Calculated properties

Formula; Space group; System; Theory; Remark; Result
Ag3TiF7; R3m; -; r2SCAN; signs depend on the cell's orientation; "piezoelectric polarisation per unit strain, e15 0.05 C/m2; piezoelectric polarisation per unit strain, e22 -0.25 C/m2; piezoelectric polarisation per unit strain, e31 0.02 C/m2; piezoelectric polarisation per unit strain, e33 0.17 C/m2"
Cu2CdGeTeSe3; Cm; electron carriers; r²SCAN + spin-orbit coupling; The undoped crystal's own electrons and holes change the coefficient by 10 μV/K or more up to 10¹⁸ per cm³ at 600 K and up to 10¹⁹ at 900 K, and the second set's often at heavier doping and lower temperature too. Those values hang on the gap, and on giving electrons and holes the same relaxation time. r2SCAN usually makes a gap too narrow. HSE06 gives these bands a gap of 0.72 eV; "S (600 K, doping 1e+18 cm⁻³) -128 μV K⁻¹; S (600 K, doping 1e+19 cm⁻³) -149 μV K⁻¹; S (600 K, doping 1e+20 cm⁻³) -94 μV K⁻¹"
Ba(XeF2)5(AsF6)2; Fmmm; -; r2SCAN; -; calculated minimum direct band gap with spin-orbit coupling 3.40 eV
Ba2Ag2SbP; P-6m2; -; r²SCAN + spin-orbit coupling; The undoped crystal's own electrons and holes change the coefficient by 10 μV/K or more up to 10¹⁸ per cm³ at 300 K, up to 10¹⁹ at 600 K and up to 10²⁰ at 900 K, and the second set's often at heavier doping and lower temperature too. Those values hang on the gap, and on giving electrons and holes the same relaxation time. r2SCAN usually makes a gap too narrow. HSE06 gives these bands a gap of 0.38 eV; "intrinsic Seebeck coefficient along the a axis at room temperature 56 μV K⁻¹; intrinsic Seebeck coefficient along the a axis at 600 K 13 μV K⁻¹; intrinsic Seebeck coefficient along the a axis at 900 K 14 μV K⁻¹; intrinsic Seebeck coefficient along the c axis at room temperature -106 μV K⁻¹; intrinsic Seebeck coefficient along the c axis at 600 K -94 μV K⁻¹; intrinsic Seebeck coefficient along the c axis at 900 K -108 μV K⁻¹"